First-principles data

| compound | space group | case | theory | remark | hole conductivity effective mass (directional harmonic mean) [m₀] |
|---|---|---|---|---|---|
| VNbO5 | Cm | ε_biax = -1.5% in the (001) plane | DFT-PBEsol | doubtful | 2.462 |